Relaxed structures from a DFT study of interstitial Ni in Zn2SnO4 (P4122)

They can include metastable forms and reference structures, such as a clean host or a free molecule. Learned potentials proposed many of the starting structures, and made any amorphous part.

A periodic cell (NiO64Sn16Zn32, charge +2, atomic moments summing to 2 μB), relaxed in r2SCAN with forces of up to 0.27 eV/Å left:
113
Lattice="6.133 6.133 -8.6148 6.133 -6.133 -8.6148 -6.133 6.133 -8.6148" pbc="T T T"
Zn 4.742 6.106 -23.689
O 4.576 3.201 -21.609
Zn 6.213 4.766 -21.634
O 4.588 6.046 -21.557
O 7.796 3.175 -21.509
Sn 3.092 4.674 -21.541
Zn 4.572 7.677 -20.439
O 6.409 4.576 -19.606
Sn 7.681 3.013 -19.449
O 2.985 4.545 -19.386
O 9.11 1.516 -19.318
O 2.91 1.585 -19.283
O 6.223 1.582 -19.346
O 2.894 7.685 -19.285
Zn 4.897 4.668 -18.62
O 7.72 2.909 -17.365
O 1.547 0.096 -17.255
Zn 6.18 1.356 -17.271
O 1.668 3.08 -17.293
O 1.55 9.039 -17.291
O 10.685 0.032 -17.159
O 4.587 0.095 -17.212
Sn 3.067 1.43 -17.232
Sn 9.196 1.406 -17.236
O 4.465 3.078 -17.171
Ni 3.069 4.58 -17.232
O 1.655 6.094 -17.225
O 4.482 6.094 -17.243
Sn 3.069 7.625 -17.23
Zn 7.662 4.55 -16.184
Zn 1.232 4.655 -15.856
O 9.292 1.518 -15.152
O 3.221 1.585 -15.181
O 6.093 1.569 -15.192
O 3.241 7.684 -15.179
Zn 4.786 -0.008 -15.11
O -0.091 1.585 -15.12
Sn 4.721 3.043 -15.071
O 3.149 4.544 -15.081
O -0.071 7.657 -15.139
Sn -1.428 9.182 -15.069
Sn -1.547 3.019 -15.011
O 6.043 4.57 -15.037
Zn 4.78 6.15 -15.048
Zn -1.514 6.155 -15.019
O -0.053 10.686 -15.042
O -0.273 4.578 -14.858
Zn 7.666 1.542 -13.979
Zn 1.557 1.563 -14.021
Zn 1.564 7.675 -14.026
O 4.617 -2.946 -13.037
Sn 3.128 -1.447 -12.96
O 4.618 -0.061 -13.013
O -1.661 3.177 -12.954
O 4.526 3.197 -13.03
O 4.538 6.049 -12.999
Zn 6.162 -1.394 -12.943
O 1.642 -0.061 -12.927
O 7.73 -0.083 -12.853
O 1.558 3.202 -12.856
Sn 3.042 4.676 -12.926
Zn 6.106 4.739 -12.909
O 1.546 6.046 -12.906
O -1.64 6.074 -12.924
O 7.741 -2.935 -12.821
O 7.651 3.188 -12.814
Zn -0.079 4.768 -12.828
Zn 4.577 1.536 -11.859
Zn -1.557 7.695 -11.828
O 3.02 -1.611 -10.89
O 2.918 4.537 -10.863
Sn 7.545 -3.09 -10.78
O 6.222 -1.564 -10.813
Zn 1.517 0.022 -10.832
Zn 7.487 0.015 -10.803
Sn 1.43 3.05 -10.782
Sn 7.526 3.06 -10.751
O -3.249 4.547 -10.818
O 0.055 4.553 -10.807
O 6.161 4.561 -10.805
Zn 1.392 6.106 -10.774
O 6.174 -4.566 -10.659
O 0.074 1.523 -10.712
O 6.174 1.541 -10.679
O 2.944 1.567 -10.696
Zn 4.602 -1.585 -9.667
Zn -1.569 4.582 -9.703
Zn 4.544 4.552 -9.675
O 1.565 0.036 -8.7
O 1.589 2.904 -8.718
O 1.579 6.162 -8.69
Zn 6.086 -4.779 -8.581
Zn 0.026 1.367 -8.634
Sn 3.068 1.414 -8.618
Zn 6.11 1.367 -8.602
O -1.546 2.906 -8.561
O 4.545 -3.225 -8.482
O 4.571 0.035 -8.538
O 4.547 2.905 -8.519
Zn 1.59 4.55 -7.56
Zn -4.561 4.584 -7.533
O -0.037 1.541 -6.557
O 3.193 1.567 -6.541
Sn -1.392 3.058 -6.486
O -2.882 4.546 -6.421
O 3.217 4.537 -6.374
O -0.027 4.562 -6.432
O 3.113 -1.61 -6.348
Zn 1.561 1.537 -5.378
Sn 3.009 -1.447 -4.28
O 1.518 -0.061 -4.225
Zn -1.53 1.539 -3.258
Zn 1.347 -0.01 -2.128

A periodic cell (NiO64Sn16Zn32, charge +4), relaxed in r2SCAN with forces of up to 0.22 eV/Å left:
113
Lattice="6.133 6.133 -8.6148 6.133 -6.133 -8.6148 -6.133 6.133 -8.6148" pbc="T T T"
Zn 4.743 6.115 -23.687
O 4.559 3.217 -21.59
Zn 6.235 4.782 -21.646
O 7.815 3.178 -21.516
O 4.588 6.043 -21.525
Zn 4.559 7.69 -20.43
O 6.443 4.585 -19.634
Sn 7.699 3.013 -19.455
O 9.112 1.51 -19.313
O 2.899 1.614 -19.256
O 6.22 1.594 -19.332
O 2.876 7.676 -19.264
O 2.98 4.568 -19.207
Zn 4.934 4.692 -18.681
O 7.716 2.915 -17.366
Zn 6.22 1.324 -17.274
O 1.749 3.203 -17.253
O 1.534 9.012 -17.284
O 10.676 0.027 -17.152
O 1.536 0.109 -17.241
O 4.606 0.108 -17.217
Sn 3.07 1.403 -17.233
Sn 9.2 1.419 -17.229
O 4.39 3.198 -17.204
Ni 3.075 4.587 -17.226
O 1.752 5.97 -17.218
O 4.393 5.974 -17.242
Sn 3.068 7.638 -17.226
Zn 7.672 4.558 -16.187
Zn 1.177 4.653 -15.828
O 3.161 4.568 -15.252
O 3.242 1.614 -15.205
O 6.098 1.581 -15.221
O -0.059 7.661 -15.152
O 3.262 7.675 -15.192
Zn 4.796 -0.007 -15.103
O 9.295 1.508 -15.144
O -0.08 1.596 -15.126
Sn 4.744 3.055 -15.076
Sn -1.429 9.184 -15.056
O 9.358 -1.586 -14.992
Sn -1.562 3.015 -14.998
O 6.044 4.588 -15.04
Zn -1.524 6.166 -15.009
Zn 4.816 6.179 -15.025
O -0.057 10.692 -15.036
O -0.301 4.585 -14.82
Zn 1.567 1.57 -14.027
Zn 7.672 1.554 -13.985
Zn 1.576 7.688 -14.03
O 4.501 3.224 -13.052
O 4.635 -2.94 -13.03
Sn 3.14 -1.438 -12.956
Sn 9.221 -1.438 -12.956
O 4.628 -0.045 -13.018
O 4.536 6.057 -13.007
Zn 6.159 -1.386 -12.939
O 1.659 -0.046 -12.936
O -1.678 3.181 -12.939
O 1.579 3.214 -12.868
Sn 3.043 4.701 -12.894
Zn 6.111 4.747 -12.902
O 1.549 6.05 -12.925
O -1.652 6.088 -12.91
O 7.766 -2.909 -12.791
O 7.734 -0.074 -12.835
O 7.636 3.192 -12.815
Zn -0.092 4.785 -12.812
Zn 4.564 1.54 -11.86
Zn -1.558 7.705 -11.82
O 3.033 -1.605 -10.889
O 2.911 4.542 -10.855
Sn 7.532 -3.084 -10.77
O 6.231 -1.549 -10.798
Zn 1.533 0.031 -10.836
Zn 7.453 0.046 -10.812
Sn 1.43 3.049 -10.784
Sn 7.526 3.076 -10.756
O -3.251 4.554 -10.801
O 0.061 4.557 -10.808
O 6.154 4.57 -10.801
Zn 1.398 6.112 -10.772
O 0.06 1.522 -10.692
O 2.945 1.575 -10.693
O 6.163 1.56 -10.663
O 6.172 -4.553 -10.623
Zn 4.597 -1.576 -9.655
Zn -1.562 4.579 -9.711
Zn 4.537 4.558 -9.674
O 1.552 0.052 -8.697
O 1.594 2.914 -8.717
O 1.595 6.159 -8.694
Zn 6.055 -4.815 -8.571
Zn 0.078 1.449 -8.619
Sn 3.07 1.422 -8.613
Zn 6.054 1.46 -8.611
O -1.531 2.879 -8.561
O 4.559 -3.219 -8.474
O 4.589 0.053 -8.533
O 4.542 2.919 -8.51
Zn 1.596 4.556 -7.56
Zn -4.567 4.58 -7.518
O -0.023 1.558 -6.567
O 3.193 1.576 -6.534
Sn -1.387 3.072 -6.475
O -2.877 4.551 -6.428
O -0.017 4.568 -6.425
O 3.106 -1.604 -6.34
Zn 1.574 1.539 -5.369
Sn 2.997 -1.435 -4.273
O 1.51 -0.044 -4.209
Zn -1.535 1.553 -3.247
Zn 1.344 -0.007 -2.123

A periodic cell (NiO64Sn16Zn32, charge +4, atomic moments summing to 1.9 μB), relaxed in r2SCAN with forces of up to 0.11 eV/Å left:
113
Lattice="6.133 6.133 -8.6148 6.133 -6.133 -8.6148 -6.133 6.133 -8.6148" pbc="T T T"
Zn 4.738 6.11 -23.696
O 4.561 3.181 -21.582
Zn 6.219 4.779 -21.623
O 4.593 6.04 -21.597
O 7.794 3.21 -21.505
Zn 4.564 7.639 -20.433
O 6.372 4.593 -19.589
Sn 7.718 3.066 -19.439
O 3.036 4.465 -19.434
O 9.082 1.525 -19.318
O 2.932 1.596 -19.261
O 6.111 1.746 -19.3
O 2.883 7.68 -19.276
Zn 4.838 3.731 -19.014
O 7.721 2.914 -17.356
O 1.543 0.098 -17.253
O 1.824 3.22 -17.314
Ni 3.191 4.653 -17.313
O 1.798 5.969 -17.278
O 1.537 9.022 -17.285
O 10.669 0.015 -17.156
O 4.594 0.117 -17.198
Zn 6.203 1.344 -17.231
Sn 3.056 1.419 -17.203
Sn 9.195 1.409 -17.233
O 4.428 3.15 -17.165
Sn 3.08 7.637 -17.22
O 4.434 6.066 -17.148
Zn 7.651 4.548 -16.173
Zn 1.299 4.599 -15.852
O 9.299 1.512 -15.158
O -0.061 1.591 -15.161
O 3.225 1.614 -15.172
O 6.081 1.593 -15.193
O -0.062 7.659 -15.154
O 3.223 7.73 -15.165
Zn 4.79 0 -15.097
Zn -1.501 6.138 -15.057
Sn -1.43 9.177 -15.055
O 3.25 -1.555 -15.026
O 6.107 -1.558 -15.036
Sn -1.53 3.01 -15.035
Sn 4.717 3.067 -15.023
O 3.162 4.554 -15.039
O 6.053 4.579 -14.994
Zn 4.767 6.166 -15.037
O -0.054 10.687 -15.019
O -0.242 4.579 -14.881
Zn 7.668 1.544 -13.988
Zn 1.549 1.58 -14.007
Zn 1.563 7.695 -14.015
O 4.616 -2.912 -13.017
Sn 3.127 -1.4 -12.95
Sn 9.209 -1.44 -12.954
O 4.625 -0.027 -13.009
O -1.652 3.152 -12.97
O 4.518 3.225 -12.986
O -1.618 6.016 -12.969
O 4.548 6.081 -12.982
Zn 6.151 -1.388 -12.938
O 1.625 -0.029 -12.896
Zn -0.063 4.71 -12.85
Sn 3.036 4.727 -12.903
Zn 6.101 4.753 -12.884
O 1.517 6.08 -12.867
O 7.73 -2.933 -12.84
O 7.716 -0.074 -12.846
O 1.542 3.232 -12.848
O 7.641 3.177 -12.817
Zn -1.591 7.591 -11.899
Zn 4.562 1.553 -11.836
O 3.024 -1.567 -10.88
Sn 7.549 -3.083 -10.799
O 6.237 -1.547 -10.814
Zn 1.447 0.038 -10.797
Zn 7.474 0.044 -10.805
Sn 1.42 3.069 -10.763
Sn 7.539 3.066 -10.755
O -3.238 4.549 -10.823
O 0.046 4.597 -10.82
O 2.903 4.551 -10.85
O 6.167 4.567 -10.799
Zn 1.379 6.147 -10.779
O 0.05 1.557 -10.69
O 2.922 1.573 -10.686
O 6.168 1.557 -10.653
O 6.194 -4.559 -10.643
Zn 4.608 -1.571 -9.666
Zn 4.534 4.55 -9.687
Zn -1.57 4.592 -9.696
O 1.552 0.036 -8.691
O 1.572 2.904 -8.7
O 1.569 6.164 -8.711
Zn 6.057 -4.83 -8.606
Zn 0.009 1.361 -8.627
Sn 3.053 1.416 -8.614
Zn 6.067 1.469 -8.613
O -1.542 2.915 -8.551
O 4.563 -3.23 -8.508
O 4.595 0.055 -8.537
O 4.533 2.916 -8.512
Zn 1.585 4.547 -7.559
Zn -4.561 4.576 -7.512
O -0.046 1.553 -6.56
O 3.203 1.545 -6.531
Sn -1.4 3.076 -6.471
O 3.131 -1.619 -6.362
O 3.218 4.524 -6.383
Zn 1.552 1.529 -5.384
Sn 3.002 -1.485 -4.295
O 1.538 -0.064 -4.218
Zn -1.531 1.568 -3.246
Zn 1.371 -0.018 -2.129

A periodic cell (NiO64Sn16Zn32), relaxed in r2SCAN with forces of up to 0.14 eV/Å left:
113
Lattice="6.133 6.133 -8.6148 6.133 -6.133 -8.6148 -6.133 6.133 -8.6148" pbc="T T T"
Zn 4.752 6.167 -23.674
O 6.062 4.606 -23.629
O 4.549 3.234 -21.611
O 4.561 6.087 -21.581
O 7.712 3.198 -21.459
Sn 3.067 4.713 -21.514
Zn 6.135 4.769 -21.536
O 2.929 4.527 -19.454
Sn 7.575 3.068 -19.388
O 6.199 4.567 -19.443
O 2.937 1.547 -19.319
O 6.197 1.572 -19.326
O 9.065 1.58 -19.297
O 2.93 7.761 -19.322
Zn 4.589 4.564 -18.315
O 1.516 6.338 -17.498
O 1.614 2.764 -17.363
O 7.716 0.056 -17.29
Sn 3.116 1.341 -17.257
O 7.706 2.927 -17.317
Sn 3.058 7.597 -17.257
O 1.559 9.105 -17.327
O 4.621 0.016 -17.174
O 10.702 0.073 -17.165
Zn 0.007 1.359 -17.218
Zn 6.157 1.371 -17.24
Sn 9.201 1.442 -17.231
O 4.53 6.184 -17.188
O 4.547 2.916 -17.128
Zn 2.04 4.196 -16.209
Ni 0.446 5.61 -16.213
Zn 1.551 10.707 -16.131
O 3.224 1.577 -15.173
O 9.331 1.576 -15.155
O 3.188 7.709 -15.186
Zn 4.758 -0.034 -15.068
O 6.118 1.502 -15.132
O -0.065 1.602 -15.123
Sn -1.479 3.078 -15.058
Zn 4.786 6.118 -15.088
O -0.119 7.758 -15.114
Sn -1.467 9.261 -15.066
O 3.205 -1.582 -14.992
O 9.315 -1.542 -14.977
Sn 4.796 3.008 -15.043
O 6.117 4.549 -15.017
Zn -1.591 6.242 -14.961
O 3.386 4.527 -14.943
O -0.232 4.622 -14.847
Zn 1.564 1.553 -14.007
Zn 7.719 1.553 -13.98
Zn 1.537 7.662 -14.03
O 4.547 -2.946 -13.014
O 4.569 -0.077 -12.982
O -1.625 3.205 -12.987
O 4.577 3.191 -12.986
O 4.57 6.08 -12.972
Sn 3.067 -1.446 -12.919
Zn 6.127 -1.421 -12.933
O 1.575 -0.06 -12.874
O 7.688 -0.065 -12.865
O 1.596 3.21 -12.854
Sn 3.084 4.697 -12.902
Zn -0.028 4.811 -12.874
Zn 6.129 4.769 -12.921
O -1.621 6.109 -12.921
O 1.585 6.075 -12.854
O 7.716 -2.928 -12.849
O 7.695 3.21 -12.848
Zn 4.536 1.547 -11.867
Zn -1.567 1.575 -11.843
Zn -1.559 7.734 -11.832
Zn 4.572 7.688 -11.84
O 6.186 -1.595 -10.851
Sn 7.571 -3.088 -10.792
O 2.939 -1.579 -10.847
Zn 1.38 0.003 -10.779
Zn 7.426 0.031 -10.843
O 6.151 1.626 -10.762
Sn 1.422 3.069 -10.787
Sn 7.563 3.089 -10.789
O -3.215 4.57 -10.846
O 0.061 4.576 -10.83
O 2.922 4.556 -10.845
O 6.183 4.583 -10.826
Zn 1.398 6.145 -10.768
O 6.185 -4.571 -10.714
O 0.053 1.57 -10.726
O 2.905 1.585 -10.698
Zn 4.609 -1.537 -9.659
Zn -1.559 4.552 -9.714
Zn 4.567 4.618 -9.705
O 1.534 0.073 -8.683
Zn 6.047 1.624 -8.701
O 1.55 2.946 -8.712
O -4.558 6.154 -8.67
O 4.533 0.121 -8.573
Zn -0.03 1.377 -8.638
Sn 3.018 1.461 -8.626
O 4.54 -3.196 -8.515
O -1.58 2.93 -8.541
O 4.504 2.987 -8.528
Zn 1.557 -1.543 -7.564
Zn 1.546 4.581 -7.538
O -0.072 1.556 -6.53
O 3.155 1.629 -6.548
Sn -1.451 3.049 -6.466
O 3.15 -1.553 -6.365
O -0.064 4.537 -6.404
Zn 1.522 1.56 -5.375
Sn 3.042 -1.431 -4.293
O 1.549 -0.05 -4.248
Zn 1.362 0.004 -2.153

A periodic cell (NiO64Sn16Zn32, atomic moments summing to 1.7 μB), relaxed in r2SCAN with forces of up to 0.24 eV/Å left:
113
Lattice="6.133 6.133 -8.6148 6.133 -6.133 -8.6148 -6.133 6.133 -8.6148" pbc="T T T"
Zn 4.744 6.178 -23.67
O 6.068 4.618 -23.64
O 4.538 3.227 -21.619
O 4.556 6.089 -21.582
O 7.68 3.211 -21.464
Sn 3.055 4.721 -21.512
Zn 6.127 4.774 -21.532
Zn 4.57 7.692 -20.445
Sn 7.547 3.068 -19.39
O 2.916 4.552 -19.444
O 6.18 4.576 -19.441
O 2.943 1.552 -19.301
O 6.192 1.564 -19.317
O 9.062 1.592 -19.298
O 2.916 7.674 -19.271
Zn 4.581 4.556 -18.302
O 7.703 0.063 -17.285
O 1.598 2.871 -17.33
O 7.719 2.941 -17.315
O 1.581 9.064 -17.309
O 4.589 0.037 -17.16
O 10.697 0.071 -17.168
Zn 0.008 1.358 -17.229
Sn 3.09 1.402 -17.229
Zn 6.142 1.371 -17.227
Sn 9.194 1.441 -17.224
O 1.536 6.125 -17.206
O 4.545 6.167 -17.162
Sn 3.045 7.535 -17.201
O 4.565 2.916 -17.129
Ni -0.338 5.532 -16.593
Zn 1.82 4.398 -16.155
O 3.225 1.582 -15.155
O 9.348 1.61 -15.151
Zn 4.763 -0.013 -15.059
O 6.107 1.528 -15.127
O -0.043 1.567 -15.137
Sn 4.763 3.04 -15.051
Sn -1.401 3.074 -15.077
Zn 4.8 6.11 -15.071
O 3.191 7.697 -15.146
O -0.095 7.789 -15.115
Sn -1.471 9.296 -15.075
O 3.202 -1.578 -15.004
O 9.306 -1.526 -14.979
O 0.104 4.482 -15.043
O 6.134 4.548 -15.007
O 3.311 4.555 -14.963
Zn -1.532 6.372 -14.782
Zn 7.713 1.541 -13.989
Zn 1.572 1.568 -14.001
Zn 1.549 7.703 -13.993
O 4.535 -2.933 -13
O 4.554 -0.065 -12.964
O -1.539 3.22 -13.008
O 4.585 3.197 -12.986
O 4.592 6.072 -12.968
Sn 3.042 -1.434 -12.949
Zn 6.125 -1.385 -12.929
O 1.557 -0.046 -12.875
O 1.586 3.225 -12.852
Sn -3.047 4.674 -12.897
Sn 3.095 4.697 -12.901
Zn 0.039 4.753 -12.92
Zn 6.153 4.758 -12.916
O -1.543 6.068 -12.868
O 1.583 6.076 -12.879
O 7.722 -2.933 -12.842
O 7.682 -0.053 -12.84
O 7.747 3.194 -12.846
Zn 4.563 1.545 -11.82
Zn -1.554 7.746 -11.806
Zn 4.572 7.686 -11.843
O 2.876 -1.581 -10.892
O 6.21 -1.601 -10.857
Sn 7.585 -3.101 -10.781
Zn 1.366 0.015 -10.777
Sn 1.414 3.084 -10.784
Sn 7.599 3.065 -10.786
O -3.178 4.534 -10.836
O 0.059 4.587 -10.82
O 2.924 4.578 -10.844
O 6.213 4.559 -10.823
Zn 1.391 6.146 -10.773
O 6.196 -4.583 -10.716
Zn 7.472 -0.007 -10.738
O 0.043 1.577 -10.706
O 2.884 1.618 -10.715
O 6.207 1.591 -10.704
Zn 4.524 -1.709 -9.872
Zn -1.537 4.551 -9.668
Zn 4.576 4.629 -9.723
O 4.472 0.116 -9.001
O 1.55 0.071 -8.664
O 1.547 2.947 -8.704
O -4.556 6.176 -8.676
Zn -0.031 1.374 -8.624
Sn 3.021 1.469 -8.647
Zn 6.089 1.693 -8.649
O 4.557 -3.208 -8.539
O -1.596 2.903 -8.518
O 4.509 2.985 -8.53
Zn 1.601 -1.552 -7.543
Zn -4.573 4.59 -7.527
Zn 1.536 4.585 -7.542
O 3.18 1.618 -6.564
O -0.064 1.557 -6.516
Sn -1.446 3.054 -6.451
O 3.293 -1.5 -6.375
O -0.064 4.551 -6.394
Zn 1.526 1.56 -5.366
O 1.602 -0.068 -4.253
Zn 1.391 -0.011 -2.151

A periodic cell (NiO64Sn16Zn32, charge +1, atomic moments summing to 1 μB), relaxed in r2SCAN with forces of up to 0.17 eV/Å left:
113
Lattice="6.133 6.133 -8.6148 6.133 -6.133 -8.6148 -6.133 6.133 -8.6148" pbc="T T T"
Zn 4.753 6.176 -23.674
O 6.046 4.589 -23.645
O 4.529 3.224 -21.599
O 4.558 6.089 -21.591
O 7.687 3.205 -21.464
Sn 3.051 4.722 -21.512
Zn 6.126 4.766 -21.535
O 2.932 4.544 -19.46
Sn 7.54 3.055 -19.392
O 6.173 4.559 -19.447
O 2.93 1.563 -19.3
O 6.182 1.551 -19.327
O 9.049 1.571 -19.304
O 2.949 7.706 -19.289
Zn 4.578 4.569 -18.29
O 1.571 0.048 -17.284
O 7.696 0.049 -17.284
O 1.588 2.863 -17.318
O 7.709 2.929 -17.32
O 1.793 5.997 -17.301
O 1.644 9.088 -17.31
O 4.582 0.041 -17.162
O 10.695 0.059 -17.166
Sn 3.089 1.406 -17.232
Zn 6.139 1.369 -17.227
Sn 9.185 1.426 -17.227
O 4.61 6.186 -17.162
Sn 3.111 7.544 -17.22
Zn -0.003 8.005 -17.187
O 4.56 2.918 -17.125
Ni -0.028 5.722 -16.995
Zn 1.76 4.346 -16.077
O 3.219 1.577 -15.155
O 9.349 1.594 -15.156
O -0.055 4.652 -15.169
O 3.192 7.705 -15.158
Zn 4.762 -0.012 -15.059
O 6.099 1.533 -15.123
O -0.053 1.612 -15.132
Sn 4.75 3.038 -15.05
Sn -1.435 3.108 -15.113
Zn 4.8 6.115 -15.073
O -0.108 7.771 -15.11
O 3.201 -1.571 -14.99
O 6.065 -1.576 -15.004
O 9.298 -1.542 -14.969
O 3.288 4.541 -14.953
O 6.111 4.547 -15.002
Zn -1.5 6.235 -14.971
Sn -1.502 9.257 -15.033
Zn 1.565 1.561 -14
Zn 7.714 1.557 -14.001
Zn 1.546 7.694 -13.997
O 4.536 -2.923 -12.993
O 4.557 -0.059 -12.952
O -1.525 3.242 -13.037
O 4.586 3.196 -12.98
O -1.557 6.081 -12.957
O 4.586 6.073 -12.963
Sn 3.045 -1.429 -12.931
Zn 6.124 -1.375 -12.918
O 1.554 -0.05 -12.875
O 1.583 3.228 -12.857
Sn -3.053 4.695 -12.915
Sn 3.096 4.698 -12.903
Zn 0.01 4.766 -12.919
Zn 6.15 4.758 -12.915
O 1.573 6.06 -12.891
O 7.698 -2.913 -12.828
O 7.687 -0.038 -12.842
O 7.741 3.195 -12.832
Zn -1.533 1.582 -11.87
Zn 4.587 1.555 -11.821
Zn -1.566 7.709 -11.828
Zn 4.57 7.691 -11.84
O 2.87 -1.582 -10.881
O -3.171 4.551 -10.853
Sn 7.575 -3.07 -10.767
O 6.19 -1.559 -10.814
Zn 1.344 -0.003 -10.767
Zn 7.541 0.018 -10.778
Sn 1.435 3.071 -10.78
Sn 7.621 3.072 -10.788
O 6.217 4.549 -10.805
O 0.065 4.57 -10.825
O 2.931 4.563 -10.847
Zn 1.374 6.132 -10.774
O 6.193 -4.565 -10.716
O 0.061 1.581 -10.729
O 2.931 1.588 -10.676
O 6.209 1.584 -10.638
Zn 4.482 -1.71 -9.807
Zn -1.533 4.563 -9.677
Zn 4.573 4.62 -9.713
O 1.506 0.077 -8.676
O 1.56 2.939 -8.707
Zn 6.133 -4.772 -8.615
O 4.549 -3.245 -8.552
Zn -0.009 1.413 -8.614
Sn 3.01 1.432 -8.612
O 4.271 -0.143 -8.537
O -1.569 2.924 -8.515
O 4.483 2.971 -8.511
Zn 1.572 -1.542 -7.557
Zn -4.574 4.613 -7.503
Zn 1.531 4.572 -7.537
O -0.066 1.568 -6.493
O 3.171 1.603 -6.538
O 3.202 -1.563 -6.357
Sn -1.445 3.06 -6.443
Zn 1.525 1.567 -5.346
O 1.583 -0.063 -4.238
Zn 1.381 0.004 -2.149

A periodic cell (NiO64Sn16Zn32, charge +3, atomic moments summing to 1 μB), relaxed in r2SCAN with forces of up to 0.22 eV/Å left:
113
Lattice="6.133 6.133 -8.6148 6.133 -6.133 -8.6148 -6.133 6.133 -8.6148" pbc="T T T"
Zn 4.746 6.106 -23.69
O 4.573 3.198 -21.617
Zn 6.223 4.765 -21.649
O 4.594 6.044 -21.567
O 7.804 3.171 -21.515
Zn 4.568 7.67 -20.445
O 6.421 4.578 -19.624
Sn 7.685 3.011 -19.452
O 2.974 4.556 -19.419
O 9.108 1.516 -19.313
O 2.909 1.606 -19.268
O 6.212 1.592 -19.328
O 2.885 7.67 -19.276
Zn 4.866 4.65 -18.719
O 7.712 2.909 -17.363
Zn 6.208 1.328 -17.266
O 1.75 3.197 -17.286
O 1.544 9.008 -17.288
O 10.678 0.024 -17.156
O 1.545 0.113 -17.249
O 4.59 0.112 -17.218
Sn 3.068 1.432 -17.234
Sn 9.196 1.409 -17.236
O 4.385 3.196 -17.181
Ni 3.068 4.592 -17.233
O 1.739 5.982 -17.218
O 4.396 5.981 -17.249
Sn 3.069 7.62 -17.231
Zn 7.66 4.548 -16.18
Zn 1.266 4.646 -15.752
O 9.294 1.517 -15.157
O 3.224 1.606 -15.198
O 6.082 1.587 -15.218
O -0.055 7.645 -15.159
O 3.25 7.669 -15.187
Zn 4.784 -0.006 -15.113
O -0.079 1.594 -15.139
Sn -1.424 9.169 -15.074
O -0.052 10.68 -15.052
Sn -1.551 3.016 -15.01
Sn 4.715 3.055 -15.047
O 3.159 4.554 -15.048
O 6.04 4.577 -15.027
Zn -1.516 6.153 -15.017
Zn 4.781 6.156 -15.006
O -0.285 4.579 -14.843
Zn 1.557 1.564 -14.02
Zn 7.665 1.559 -13.997
Zn 1.567 7.669 -14.022
O 4.622 -2.943 -13.039
Sn 3.13 -1.444 -12.96
Zn 6.163 -1.391 -12.964
Sn 9.222 -1.448 -12.956
O 4.62 -0.057 -13.024
O 4.528 3.2 -13.01
O 4.544 6.057 -12.968
O 1.646 -0.059 -12.935
O 7.724 -0.074 -12.884
O -1.669 3.171 -12.949
Sn 3.046 4.685 -12.896
Zn 6.105 4.742 -12.888
O 1.542 6.045 -12.898
O -1.643 6.074 -12.916
O 7.74 -2.93 -12.84
O 1.562 3.198 -12.848
O 7.646 3.19 -12.812
Zn -0.086 4.766 -12.819
Zn 4.571 1.53 -11.856
Zn -1.557 7.696 -11.83
O 3.023 -1.612 -10.891
Sn 7.551 -3.079 -10.805
O 6.226 -1.556 -10.824
Zn 1.518 0.02 -10.835
Zn 7.485 0.023 -10.845
Sn 1.425 3.037 -10.777
Sn 7.526 3.059 -10.753
O -3.25 4.543 -10.807
O 0.054 4.547 -10.8
O 2.91 4.529 -10.846
O 6.166 4.561 -10.785
Zn 1.389 6.106 -10.774
O 0.057 1.511 -10.691
O 6.177 1.533 -10.667
O 2.941 1.557 -10.693
O 6.185 -4.548 -10.634
Zn 4.605 -1.587 -9.67
Zn 4.539 4.546 -9.671
Zn -1.568 4.579 -9.704
O 1.552 0.035 -8.695
O 1.589 2.897 -8.713
O 1.587 6.154 -8.693
Zn 6.06 -4.806 -8.587
Zn 0.061 1.409 -8.62
Sn 3.068 1.406 -8.616
Zn 6.072 1.408 -8.615
O -1.541 2.875 -8.564
O 4.554 -3.227 -8.485
O 4.581 0.034 -8.541
O 4.545 2.898 -8.523
Zn 1.595 4.544 -7.563
Zn -4.561 4.581 -7.533
O -0.041 1.532 -6.568
O 3.193 1.556 -6.54
Sn -1.392 3.057 -6.484
O -0.034 4.562 -6.451
O -2.881 4.542 -6.429
O 3.225 4.529 -6.391
O 3.111 -1.611 -6.346
Zn 1.563 1.531 -5.377
Sn 3.007 -1.445 -4.278
O 1.516 -0.058 -4.213
Zn -1.529 1.557 -3.242
Zn 1.349 -0.008 -2.125
